Task: estimate the r2SCAN result for Cl diffusion along the Σ11 (113)[1-10] symmetric tilt grain boundary in fcc Ir (remark: this method missed its lab check).
Answer: ΔE_seg (reference: most stable solute site in bulk Ir, negative = segregation favored) -1.03 eV